Computed values

1. ScIn3O6 (R3): DFT-PBE volume 13 Å³/atom
2. Pt3PdGeSi3 (Pm): TPSS density of states within about 0.2 eV of the Fermi level 0.252 states/eV per atom